Simulation summary

| crystal | symmetry | system | functional | remark | result |
|---|---|---|---|---|---|
| BaCa₄Te₅ | C2/m | (100) face, 13.1 Å thin film | HSE06 hybrid DFT | - | surface energy 0.65 J/m2 |
| BaTaRhO₆ | P312 | (112̄0) face, 5.3 Å thin film | DFT (PBEsol) | - | net moment 0.00 μB/atom |
| Pb₄SnSTe₄ | Cm | (010) face, 4.6 Å thin film | HSE03 | doubtful: it includes the strain energy of another functional's geometry | surface energy 0.15 J/m2 |
| NbPtGe | Pnma | (001) surface, 11.2 Å film | DFT (PBEsol) | - | work function 4.51 eV |
| TiVO₄ | Pca2₁ | Fe-for-vanadium substitution (Fe_V), substituted fraction x = 1/8 | optPBE-vdW | doubtful: the moment doesn't fit the electron count, so bands are partly filled on this k-mesh | net spin moment of the cell 10.46 μB; largest spin moment on one atom 3.803 μB |
| PdNi₂Ge₂ | P1 | Au-for-Pd substitution (AuPd) (12-fold site), substituted fraction x = 1/6 | HSE06 hybrid DFT | - | substitution energy 1.30 eV |
| Rb₂Na₃Br₅ | C2/m | (010) face, 4.5 Å thin film | BEEF-vdW | doubtful: it includes the strain energy of another functional's geometry | surface energy 0.20 J/m2 |
| Ga3BAs4 | P1 | Hg substituting for B, 1 in 4 | r2SCAN meta-GGA | - | substitution energy -0.06 eV |
| Cs₂Li₃I₅ | C2/m | - | HSE06 hybrid DFT | - | calculated widest gap near the Fermi level 4.855 eV; calculated gap between filled and empty levels 4.855 eV |
| Pu₂Pt₂In | P4/mbm | - | DFT (PBEsol) | not the ground state | volume 21.5 Å³/atom |
| Y₂IrGe | P2₁/m | (010) face, 8.2 Å thin film | HSE06 hybrid DFT | doubtful: it includes the strain energy of another functional's geometry | surface energy 1.31 J/m2 |
| K2MnI6 | Fm-3m | - | DFT (PBEsol) | - | volume 36.6 Å³/atom |
| TaNb3Co4P4 | Pm | - | SevenNet-l3i5 (machine-learned potential) | - | transverse speed of sound in a polycrystal 3.046 km/s; elastic Debye temperature 434.8 K |
| MgHfZrZn | P4mm | (110) face, 6.5 Å thin film | EV93 | - | density of states within about 0.2 eV of the Fermi level 1.085 states/eV per atom |
| Fe2IrAl3 | P4/mmm | (110) surface, 8.2 Å film | HSE06 hybrid DFT | doubtful | work function 4.71 eV |
| MgCu₂SiS₄ | Pmn2₁ | Nb-for-Cu substitution (NbCu), substituted fraction x = 1/8 | HSE06 hybrid DFT | - | lattice constant a 7.522 Å; lattice constant b 6.509 Å; lattice constant c 6.311 Å; mean distance from the doped site to its 4 nearest neighbours 2.519 Å; change in volume per atom 1.782 % |